Simulation summary

ordered Hf0.5Zr0.5O2 in #7, pair made of Ti incorporated on the Hf sublattice and La incorporated on the Zr sublattice, polar orthorhombic phase, Hf and Zr in alternate (001) planes, charge 0, spin 1/2, about C1 symmetry, nucleus: Hf with 7 O at 2.01 to 2.32 Å, 2.14 Å from the atom with the most spin by HSE06 (remark: a lower, rearranged state exists; the isotropic part lacks core polarization) -> ¹⁷⁷Hf HFC principal value Aii (lowest in magnitude) 1.19 MHz, ¹⁷⁷Hf principal hyperfine coupling constant (middle by magnitude) -5.50 MHz, ¹⁷⁷Hf principal hyperfine coupling constant (largest in magnitude) -5.96 MHz